First-principles data

r2SCAN+D3(BJ) gives Ga substituting for Al (Ga_{Al}) in AgAlSSe in I212121, #24 (substitution level 1/8) an energy of substitution of 0.95 eV.